{"formula": "CoIrGe2", "sg": "Pmn2_1", "xc": "PET-OMat-S (machine-learned potential)", "shear modulus (Hill average) [GPa]": 64.25, "Young's modulus (Hill average) [GPa]": 169.8, "highest zone-centre vibration of the computed cell [cm⁻¹]": 275.5, "energy of mixing from CoGe and IrGe in the Pnma structure [meV/atom]": 4.399, "Poisson's ratio (Hill average)": 0.322, "longitudinal speed of sound in a polycrystal [km/s]": 4.694}